Formula & Space group & System & Theory & Remark & max. atomic spin moment ms [μB] \\
\hline
ZnVO₃ & Cmcm & - & DFT (r2SCAN) & - & 1.031 \\
CuCNS & P6₃mc & tantalum dopant on a copper site (Ta_Cu), 1/8 substitution & hybrid DFT (HSE06) & doubtful: differences from other cells or methods may come from unequal k-meshes, smearings or other settings & 0.891 \\
TiV2MoO6 & R3 & - & DFT (r2SCAN) & doubtful & 1.965 \\
AgCrTiS₄ & P2 & - & SCAN+rVV10 & - & 2.895 \\